Calculated properties

[r2SCAN+rVV10] a-SiO2 terminated by OH at an areal density of 4.1 nm⁻², band of the O-H stretch of hydrogen-bonded OH bonded to Si (one mode per cell) at the reacting site after the step O-H* + (O)2Hf(C5H5)(NMe2)* → (O)3Hf(C5H5)* + HNMe2 (earlier: HfCp(NMe2)3 binds at O-H and loses NMe2 as HNMe2, then the grafted group loses NMe2 as HNMe2 to another O-H), cell area 1.5 nm² (remark: such values missed their lab check in r2SCAN+rVV10; one small patch, and a learned potential made the glass; the product may have lower forms; rough for a hydrogen-bonded group): anharmonic frequency (Morse estimate) = 3456 cm^-1
[r2SCAN+rVV10] hydroxylated α-Al2O3(0001), with 15.3 bridging OH per nm², band of the O-H stretch of hydrogen-bonded OH bonded to two Al (one mode per cell) at the reacting site after the step O-H* + Ru(EtCp)2 → O-Ru(EtCp)* + EtCpH, 1.4 nm² cell (remark: such values missed their lab check in r2SCAN+rVV10; the product may have lower forms; rough for a hydrogen-bonded group): anharmonic frequency (Morse estimate) = 3544 cm^-1
[r2SCAN+rVV10] a-InGaZnO4 terminated by OH at an areal density of 6.9 nm⁻², band of the O-H stretch of weakly hydrogen-bonded OH bonded to Ga and In (one mode per cell) at the reacting site before the step O-H* + O-Si(SiCl3)Cl2* → (O)2Si(SiCl3)Cl* + HCl (earlier: Si2Cl6 binds at O-H and loses Cl as HCl; SiCl3 = trichlorosilyl), cell area 1.2 nm² (remark: such values missed their lab check in r2SCAN+rVV10; one small patch, and a learned potential made the glass; rough for a hydrogen-bonded group): anharmonic frequency (Morse estimate) = 3515 cm^-1